Calculated properties

We ran DFT (r2SCAN) on Se-doped 4H-SiC (P6₃mc, 3.0×10²¹ cm⁻³, 6.25% of C sites substituted) (neutral dopant array, 4 Si nearest neighbours, h site, unrelaxed cell (undoped r2SCAN lattice), site symmetry 3m) (remark: not checked against measurements; the structure may be peculiar to so small a cell; another form is close in energy, and other methods may prefer it) and found that its (c − c₀)/c₀ expected on cell optimisation is 1.643 %, its linear strain transverse to c on releasing the cell constraint is 1.442 %, its (Δa/a)/N_dopant is 4.99 Å3 and its theoretical bandgap variation arising from impurity-induced lattice strain alone is -0.007 eV. When a Si atom (in C3H9Si; bonded to 3 C, and to O of the surface) of reacted SiMe3Cl (split into C3H9Si (on O) and Cl (on Ti)) on clean (110) face of TiO2 in the rutile structure (at a coverage of 0.87/nm²) is calculated with PBEsol ΔSCF on r²SCAN+rVV10 geometries (remark: not checked against measurements; other products may be lower), the Si 2p3/2 binding energy shift relative to Si bonded to 3 C and one Cl in gas-phase SiMe3Cl is -0.85 eV. When the Nb_Si defect in zincblende Si0.5Ge0.5 [F-43m, cubic] (alloy with ordered site occupancies, energetically preferred defect structure taken separately for each charge) is calculated with hybrid DFT (HSE06) (remark: not checked against measurements), the relaxation volume in charge state 0 is 10.9 Å3, the lower bound over defect orientations of the formation energy change per unit tensile biaxial strain in the (001) plane, defect charge 0 is -90 meV/%, the maximum dE_f/dε over defect orientations for biaxial tensile strain in the (001) plane, charge state 0 is -45 meV/%, the lowest slope of formation energy vs. tensile strain among defect orientations, uniaxial stress along [110], charge 0 is -43 meV/% and the highest slope of formation energy vs. tensile strain among defect orientations, uniaxial stress along [110], charge 0 is -22 meV/%. We ran one-shot HSE06 on r²SCAN+rVV10 orbitals and geometries on a free-standing (011) film of 8 cation layers cut from polar orthorhombic (Pca21) ZrO2 (polar axis c, with 3 × (O added as a peroxide) on each face per 38 Å² cell) (remark: not checked against measurements; the bare film is only metastable) and found that its change in ionization potential relative to the bare film (from the bulk VBM, averaged over both surfaces) is 2.08 eV. When the Cl_i defect in WSi2 [I4/mmm, tetragonal] (ground-state configuration, Cl adjacent to 2 W and 6 Si, for HCl reacting to give dissolved Cl and free H2) is calculated with RPBE on rescaled r²SCAN geometries (remark: not checked against measurements), the E_sol (no ZPE) is 9.46 eV and the solution energy with zero-point vibrational energy (ZPVE) evaluated at the r2SCAN level is 9.49 eV. When Ga on Hf's site next to Y on Zr's site in HfZrO4 [Pc] (polar orthorhombic phase, Hf and Zr in alternate (001) planes, charge -1, spin 1/2, about C1 symmetry, nucleus: Zr with 7 O at 2.00 to 2.30 Å, 3.15 Å from the atom with the most spin) is calculated with PBEsol on HSE06 geometries (remark: this charge is never the stable one; the isotropic part lacks core polarization), the ⁹¹Zr anisotropic hyperfine coupling constant b (A∥ = a + 2b) is -0.28 MHz. When an O atom (in O2Ru; bonded to Ru) of reacted RuO4 (split into O2Ru (on Si) and 2 × O (on Si)) on Si(100)-(2×1), with one F on each dimer atom (coverage 0.85 per nm²) is calculated with r²SCAN on r²SCAN+rVV10 geometries (remark: other products may be lower; less sure, as electrons probably drifted into a level that the hole pulls down), the Bader atomic charge q(O) in the core-hole final state, hole charge counted is -0.44 e and the Bader electron gain ΔN of the adsorbate in response to core ionization (overestimates the transferred charge) is 0.85. We ran r²SCAN on r²SCAN+rVV10 geometries on an Al atom (bonded to 3 Ru of the surface) of the adsorbed product of the step AlMe2* → AlMe* + Me* (earlier: AlMe3 monomer dissociates at its bond to Me) on bare Ru(0001) (coverage 0.99 per nm²) (remark: one Me had left the Al atom beforehand, which the equation doesn't show; the product may have lower forms) and found that its ground-state Bader charge of Al is 1.01 e, its Bader atomic charge q(Al) in the core-hole final state, hole charge counted is 0.24 e and its Bader electron gain ΔN of the adsorbate in response to core ionization (overestimates the transferred charge) is 1.74. When gaseous SeO(OH)2 (name: dihydroxooxoselenium) is calculated with G0W0@ωB97X-D3(BJ)//ωB97X-D3(BJ), the IE of occupied level 7, numbered from the top with degenerate levels merged is 15.8 eV, the IE of occupied level 8, numbered from the top with degenerate levels merged is 17.2 eV and the IE of occupied level 9, numbered from the top with degenerate levels merged is 18.4 eV. We ran optB88-vdW//rev-vdW-DF2 on the surface step CCCHO* + O* → CCCO* + OH* on the (100) face of rhodium (remark: the same calculation in rev-vdW-DF2 missed its lab check) and found that its energy barrier measured from the isolated adsorbed reactants is 1.36 eV. We ran RPBE//rev-vdW-DF2 on SiH2Cl2 adsorbed on the Co/Si-terminated (100) surface of CoSi at an acetylacetonate precoverage of 2.6 nm⁻² (1.56 nm² cell, acac: acetylacetonate) (remark: the same calculation in rev-vdW-DF2 missed its lab check on clean surfaces; it may split as it lands; an adsorbed state may be short-lived; the clean surface's cell may differ in width; it binds differently on the clean surface) and found that its ΔE_ads relative to the clean surface (positive = weaker adsorption) is 0.88 eV. We ran DD-PBE0 on HSE06 geometries on a nearest-neighbor Hf_Al–N_O pair in θ-Al2O3 (charge -1, spin 1/2, on the Al site with 6 O at a mean 1.93 Å and the O site with 4 Al at a mean 1.93 Å, about Cs symmetry, nucleus: N with 3 Al at 1.80 to 1.95 Å and 1 Hf at 2.02 Å, part of the defect, 2.02 Å from the atom with the most spin) and found that its ¹⁴N Fermi contact hyperfine constant is 0.53 MHz, its ¹⁴N anisotropic hyperfine constant b (A∥ = a + 2b) is 0.27 MHz, its ¹⁴N quadrupole coupling constant e²qQ/h is -1.43 MHz and its Voronoi atomic spin population ρ is 0.000 electrons. We ran HSE06 on r²SCAN geometries on a Zn atom (bonded to 4 O; to 5 O without the defect; 2.25 Å from the defect) at interstitial H (charge -1; as a hydroxyl; nearest metals Zn at 2.2 Å, Zn at 2.4 Å, In at 2.5 Å, Zn at 2.7 Å and In at 2.7 Å) in In-Ga-Zn oxide (amorphous, 5:1:6 metal atomic ratio) (remark: such values missed their lab check; a learned potential made the glass; it may ionize in a larger cell; metals trap two of the electrons, and in HSE06 such forms are almost never as stable as charge +1) and found that its ⁶⁷Zn C_Q is 21.7 MHz. When one additional He atom incorporated in an amorphous W2N matrix (in one cell, at the most stable site, with nearby atoms N 2.20, W 2.22, N 2.23, N 2.24, W 2.40, N 2.46, N 2.50, W 2.77 Å away) is calculated with DFT (r2SCAN) (remark: a learned potential made the glass), the Bader charge on He is -0.06 e, the approximate partial volume of He is 3.3 Å3 and the max. host atom displacement (N moves most) is 0.22 Å. We ran DFT (r2SCAN) on an O atom (bonded to 2 Ga and 1 Zn; 2.45 Å from the defect) at interstitial H (charge -1; as a hydroxyl; nearest metals Zn at 2.4 Å, Ga at 2.4 Å, Zn at 2.4 Å, Zn at 2.6 Å and Ga at 3.2 Å) in amorphous Ga-Zn-O with Ga:Zn = 1:1 (remark: such values missed their lab check; a learned potential made the glass; metals trap two of the electrons; includes a lasting rearrangement of the glass) and found that its nuclear quadrupole coupling constant C_Q of ¹⁷O is -4.31 MHz and its quadrupole asymmetry parameter η is 0.74. When the recoil ejection of SiH from the surface of 4H-SiC(0001) (H-covered, one H atop each uppermost Si) (kick 50° from the outward normal at a random open azimuth to the group SiH as a whole, which has 3 Si-C bonds to the surface and whose Si lies 1.49 Å below the highest atom, 0.98 nm² cell at 0 K) is calculated with HSE06 on r²SCAN geometries (remark: not checked against measurements), the frozen-geometry removal energy E_rem of neutral SiH is 10.54 eV. We ran RPBE on r²SCAN geometries on In impurity in IrO2 [P42/mnm, tetragonal] (rich limits from the elemental reference phases or the onset of spontaneous vacancy formation, neglecting secondary compound phases) (remark: not checked against measurements; this route is in doubt) and found that its equilibrium Ea for interstitial diffusion from the ground-state site, Ir-rich is 5.97 eV and its equilibrium Ea for interstitial diffusion from the ground-state site, O-rich is 7.79 eV. We ran rev-vdW-DF2 with HSE06 band edges on the Sn_Te defect in rhombohedral Bi2Te3 (6c site, nearest neighbors 3 Bi + 2 Te, mean bond length 3.36 Å, elemental reservoirs with Δμ = 0) (remark: not checked against measurements) and found that its midgap formation energy is 1.18 eV and its stable charge state q at midgap EF is -1 e. We ran RPBE on r²SCAN+rVV10 geometries on a shorted capacitor of polar (Pca21) Hf0.5Zr0.5O2 (001) between Ti-ended TiN(111) electrodes (8 cation planes thick, ordered alloy, rock-salt TiN strained to fit the film, abrupt single-domain model, polarization counted from cubic fluorite, with Ti in place of all the outermost cations at its top interface, polarized away from the top interface) (remark: the same calculation in HSE06 missed its lab check; the film became distorted at an interface) and found that its φBn at the interface where P points from the film into the electrode is 0.36 eV. We ran rev-vdW-DF2 on AlBr2I at Al-terminated ZrAl3(110) (D0₂₃ phase) (remark: this method missed its lab check) and found that its adsorption energy ΔE_ads (exothermic negative) is -2.49 eV and its ΔE_form (ref. Al(s), HBr(g), HI(g), H2(g)) is -5.38 eV. When Si-Ge bond breaking by H2O, with assistance from NH3, in the water-solvated SiH(OH)2-GeH3 cluster model of SiGe (3 extra explicit H2O, [etchant] = 1 M, associative pathway) is calculated with ωB97M-V/SMD//B3LYP-D4 (remark: this method missed its lab check), the Eel(reactant complex) − Eel(separated reactants) is -47.4 kJ mol⁻¹, the electronic energy of TS1 (Si–O bond formation and H transfer) relative to the separated reactants is -9.7 kJ mol⁻¹, the electronic energy of the first intermediate (adduct) relative to the separated reactants is -35.7 kJ mol⁻¹, the electronic energy of the silicon–germanium bond cleavage transition state (TS2) referenced to the infinitely separated reactants is -30.2 kJ mol⁻¹, the ΔE_elec of INT2 (bond broken, new group on the center) vs. separated reactants is -76.3 kJ mol⁻¹ and the ΔEel of the H-transfer transition state TS3 vs. separated reactants is -44.4 kJ mol⁻¹. We ran ωB97M-V/SMD//B3LYP-D4 on the first transition structure for solution-phase (water) scission of the Si–N linkage of Si(NH2)2F–NHSiH3, a silicon nitride cluster model, by HF2⁻ with NH4⁺ (3 further explicit waters, etchant at 1 mol/L, its parts already together, associative path; at this point: Si-F forms) and found that its Wiberg bond index (WBI) for the incipient Si–F bond is 0.12. We ran optB86b-vdW on r²SCAN geometries on K on Ru's site in Ru2Al3 [I4/mmm] (rich limits set by the pure elements or spontaneous vacancies, ignoring other compounds) (remark: not checked against measurements; may not be converged with the cell's size) and found that its heat of solution of bulk potassium at the Ru-rich limit is 6.25 eV and its heat of solution of bulk potassium at the Al-rich limit is 4.58 eV. We ran rev-vdW-DF2 on the band of the bend of IrH bonded to 9 Ir (the higher in wavenumber of 2 such; one mode per cell) at the reacting site before the step Et* + H* → C2H6 (earlier: C2H6 dissociates at a bond to H) on clean Ir(111) (cell area 1.0 nm²) (remark: such values missed their lab check in r2SCAN+rVV10) and found that its harmonic frequency is 451 1/cm.